Simulation summary

Crystal  Case  Theory  Remark  Peak cross-section of the O K-edge absorption (1st of 3 peaks) [Mb]  Peak cross-section of the O K-edge absorption (2nd of 3 peaks) [Mb]  Peak cross-section of the O K-edge absorption (3rd of 3 peaks) [Mb]
a-InGaZnO4 model prepared by cooling at 3 K/ps  O atom (neighbours In at 2.02 Å (which has 5 O), In at 2.05 Å (5 O), In at 2.17 Å (5 O); 2.24 Å from the defect) at an O vacancy (charge +2; the missing O was bonded to 3 In; nearest metals In at 2.3 Å, In at 2.6 Å, In at 2.7 Å, Ga at 2.8 Å and Ga at 3.1 Å), smeared by 1 eV, energy axis anchored to the peak position measured for ZnO  r²SCAN with a full core hole  not checked against measurements; a learned potential made the glass  0.87  0.72  0.72